Calculated properties

According to r²SCAN, a neutral S vacancy (site 4 of 4) in Zn3S2Se in Cm (36-atom cell) has a theoretical widest gap near the Fermi level of 1.814 eV and a theoretical gap between filled and empty levels of 1.814 eV.